First-principles data

- HfO2 (amorphous, bare surface), bis(ethylbenzene)molybdenum adsorbed, supercell area of 1.19 nm²: transition-state theory on rev-vdW-DF2//r2SCAN+rVV10 (remark: this method missed its lab check on desorption; crowded by its periodic images; one patch of a glass that a learned potential made) activation energy for molecular desorption from the Arrhenius equation at 250 °C 1.18 eV, log10 k_des (k_des in s⁻¹) for desorption of the intact molecule at 150 °C 4.7, log10 k_des (k_des in s⁻¹) for desorption of the intact molecule at 250 °C 7.4, log10 k_des (k_des in s⁻¹) for desorption of the intact molecule at 350 °C 9.3, log10 k_des (k_des in s⁻¹) for desorption of the intact molecule at 450 °C 10.5
- clean (0001) facet of Ru, reaction Ru(tmm)(CO)3 → Ru(tmm)(CO)2* + CO* (Ru(tmm)(CO)3 = tricarbonyl(trimethylenemethane)ruthenium) at a full inhibitor layer of p-toluidine (bound by toluidine → C7H8N* + ½ H2; 1.9 per nm²), 1.57 nm² supercell, gas pressure 10 Pa: transition-state theory on r2SCAN+rVV10 (remark: not checked against measurements; from a constrained structure, not a true saddle; the inhibitors move aside, over an unknown barrier; the top may be a constrained point on the way into the layer; with estimated vibrations) log10 of the site-normalised net rate (s⁻¹) at 150 °C, parallel reactions not considered -11.9, log10 of the site-normalised net rate (s⁻¹) at 250 °C, parallel reactions not considered -9.9, log10 of the site-normalised net rate (s⁻¹) at 350 °C, parallel reactions not considered -8.5
- bare TiN(100), reaction Mo(CO)6 → MoC6O6* (in which its C bonds to the surface's N), 1.16 nm² cell: RPBE//r2SCAN+rVV10 (remark: r2SCAN+rVV10 missed its lab check on barriers) transition-state energy relative to the adsorbed state 0.74 eV, transition-state energy relative to the separated reactants 1.55 eV
- SiOCH model surface of methylated a-SiO2 (2.8 Si-CH3/nm², 1.4 OH/nm²), reaction O-H* + Cu(hfac)2 → O-Cu(hfac)* + Hhfac (Cu(hfac)2 = bis(hexafluoroacetylacetonato)copper), 2.90 nm² supercell, gas pressure 10 Pa: transition-state theory on ωB97M-V//r2SCAN+rVV10 (remark: r2SCAN+rVV10 missed its lab check on sticking probabilities; one patch of a glass that a learned potential made; the slab may have a lower form) log10 of the site-normalised net rate (s⁻¹) at 150 °C, parallel reactions not considered -2.8, log10 of the site-normalised net rate (s⁻¹) at 250 °C, parallel reactions not considered -2.5, log10 of the site-normalised net rate (s⁻¹) at 350 °C, parallel reactions not considered -2.5, log10 of the site-normalised net rate (s⁻¹) at 450 °C, parallel reactions not considered -2.5
- clean (111) facet of Cu, reaction MoO2Cl2 → MoO2Cl* + Cl* at a full inhibitor layer of acetic acid (bound by AcOH → C2H3O2* + ½ H2; 6.7 per nm²), less one molecule per cell,, 1.48 nm² supercell, gas pressure 10 Pa: transition-state theory on rev-vdW-DF2//r2SCAN+rVV10 (remark: not checked against measurements; a small barrier may precede the bound state; from a constrained structure, not a true saddle; the inhibitors move aside, over an unknown barrier; the product can fall back, so it assumes a further step that takes 1 s; the top is only an upper limit; the top may be a constrained point on the way into the layer; with estimated vibrations) log10 of the site-normalised net rate (s⁻¹) at 250 °C, parallel reactions not considered -6.1, log10 of the site-normalised net rate (s⁻¹) at 400 °C, parallel reactions not considered -7.6, log10 of the site-normalised net rate (s⁻¹) at 550 °C, parallel reactions not considered -8.5
- clean (110) facet of W, W(CO)6 adsorbed on a full inhibitor layer of (dimethylamino)trimethylsilane (bound by SiMe3(NMe2) → SiC5H14N* + ½ H2; 2.0 per nm²), 1.48 nm² supercell, gas pressure 10 Pa: transition-state theory on rev-vdW-DF2//r2SCAN+rVV10 (remark: not checked against measurements; with estimated vibrations) common logarithm of the fraction of sites occupied by the intact molecule at equilibrium at 250 °C, disregarding reactions -9.9